Computed values

At the DFT (r2SCAN) level, monoclinic Pd5Si2 (C2/c) (pressurized to 4 GPa) shows a longest distance from Si to its first shell of neighbours of 2.678 Å and a change in volume of -2.290 %.
At the mBEEF level, TaZr2TiN2 (Amm2) shows a reflectance at 589 nm of 50.20 %, a refractive index at 589 nm of 3.318, an extinction coefficient at 589 nm of 2.829, a refractive index at 193 nm of 1.905 and an extinction coefficient at 193 nm of 2.115.
According to hybrid DFT (HSE06), orthorhombic NiPd4Co3 (Pmm2) (-0.5% [010] uniaxial strain) has a computed band gap of 0.0 eV.
According to PET-OMAD-S (machine-learned potential), orthorhombic Y4SeS3 (Cmmm) has a lowest optical phonon at the zone centre (negative if imaginary) of 84.41 cm⁻¹.
According to DFT-PBEsol, trigonal YCa2Se3 (P-3m1) (in the Ca2YS3 lattice) has an elastic constant C33 of 141.0 GPa, an elastic constant C44 of 84.75 GPa, a Poisson's ratio (Hill average) of 0.281, a longitudinal speed of sound in a polycrystal of 5.709 km/s, a transverse speed of sound in a polycrystal of 3.149 km/s and an elastic Debye temperature of 376.0 K.
At the DFT (r2SCAN) level, cubic MgAu2Gd (Fm-3m) shows a volume of 21 Å³ per atom.
At the DFT (r2SCAN) level, Rb2TlBr3 (Immm) (on the lattice of K2TlBr3) shows a shear modulus (Hill average) of 7.64 GPa, a Young's modulus (Hill average) of 20.76 GPa, a Poisson's ratio (Hill average) of 0.359, a longitudinal speed of sound in a polycrystal of 2.728 km/s and a transverse speed of sound in a polycrystal of 1.280 km/s.
According to DFT-PBEsol, cubic CoTi (Pm-3m) (-3.6% uniaxial deformation along [111], cell otherwise fixed) has a density of states within about 0.2 eV of the Fermi level of 1.194 states/eV per atom, a mean Fermi velocity of 3.289 10⁵ m/s, a spin polarisation near the Fermi level of 3.40 %, a magnetocrystalline anisotropy (positive for an easy axis) of 0.001 meV/atom, a magnetocrystalline anisotropy per volume (positive for an easy axis) of 0.016 MJ/m³ and an orbital moment of the most magnetic element of 0.021 μB.
According to hybrid DFT (HSE06), Ca2TiO4 (P4122) (+0.5% uniaxial strain along [001]) has a mean transverse strain of -0.184 %.
At the r2SCAN+rVV10 level, Ni3Si (Fm-3m) (on the lattice of Fe3Si) shows a net magnetic moment of 0.0 μB per atom.
According to PBEsol+DMFT, trigonal WV2CrN4 (P3m1) (ordered P3m1 structure with 9% unlike-atom pairs) has a largest lasting moment of a d shell in the paramagnet of 1.004 μB, a largest instantaneous moment of a d shell of 2.166 μB and a mass enhancement of the quasiparticles of 1.625.
According to HSE06+D3, tetragonal Bi4RuCl2 (I4/m) has a computed band gap of 1.3 eV.
At the vdW-DF-C09 level, KAgCl3 (C2/c) (remark: doubtful: it relaxed to a cell whose proportions differ from the given one's by over 8%) shows a formation energy of -1.2 eV per atom.
At the hybrid DFT (HSE06) level, Bi2GeO5 (Cmc21) (-3.6% uniaxial strain along [010], other dimensions held) shows a computed band gap of 3.8 eV. In experiments on Bi2GeO5 (orthorhombic, Cmc21), the optical gap is 3.35 eV (powder, nanostructure, from absorption edge near 370 nm, nanosheet microflowers, UV-vis diffuse reflectance).
At the hybrid DFT (HSE06) level, FrK2Ag3Sb2 (R-3m) shows a computed smallest direct gap of 1.710 eV.
According to DFT (r2SCAN), Ag2CuInS4 (Aem2) has a density of states within about 0.4 eV of the Fermi level of 0.636 states/eV per atom and an energy relative to the I-4 order of 6.564 meV/atom.
According to DFT (r2SCAN), cubic Co2Pu (Fd-3m) has a net magnetic moment of 2.2 μB per atom.
According to DFT-PBEsol, monoclinic Pb6S2SeTe3 (C2/m) (under biaxial strain of -0.75% in the (001) plane) has an onset of strong absorption (10 per μm) of 1.220 eV, a reflectance at 589 nm of 67.39 %, a refractive index at 589 nm of 6.176, an extinction coefficient at 589 nm of 4.926, a refractive index at 193 nm of 1.286 and an extinction coefficient at 193 nm of 1.369.
According to r2SCAN+D3(BJ), trigonal Sn3CuAg8 (P3m1) (pressurized to 1 GPa) (remark: doubtful) has a density of states within about 0.4 eV of the Fermi level of 0.339 states/eV per atom.
At the DFT (LDA) level, cubic gold (Fm-3m) (+1.5% (111) biaxial strain, out-of-plane dimension fixed) (remark: doubtful) shows an energy relative to the unstrained cell of 8.658 meV/atom.
At the SevenNet-l3i5+D3(BJ) (machine-learned potential) level, trigonal In2ZnGeO6 (P-3m1) shows a formation energy of -1.3 eV per atom.
According to PET-MAD-S 1.6+D3(BJ) (machine-learned potential), N (C2/c) (at 2 GPa) has a volume of 17 Å³ per atom.
At the rev-vdW-DF2 level, trigonal MnZrTe4 (P-3m1) shows a computed band gap of 0.0 eV.
According to PET-MAD-S 1.6 (machine-learned potential), Y2ScAlN4 (Pmmm) has a formation energy of -1.6 eV per atom.